First-principles data

With GGA-PBEsol, we obtain for ZnSnSrSb2 [Cmc21] (fixed BaSnZnSb2 cell) a D(E) averaged from about 0.2 eV below to about 0.2 eV above EF of 0.146 states/eV per atom.